Simulation summary

formula  space group  case  method  result
α-Al2O3  -  Zn–H complex (Zn_Al–H_i), charge state +1, total spin 1/2, approximate point group C1  HSE06 hybrid DFT  integrated spin density summed over all Al sites -0.02 electrons; integrated spin density summed over all H sites 0.00 electrons; integrated spin density summed over all O sites 1.01 electrons; integrated spin density summed over all Zn sites 0.01 electrons
wurtzite AlN  P63mc  Mn on Al's site, charge +1, spin 3/2, about Cs symmetry  HSE06 hybrid DFT  integrated spin density summed over all Al sites 0.09 electrons; integrated spin density summed over all Mn sites 3.06 electrons; integrated spin density summed over all N sites -0.14 electrons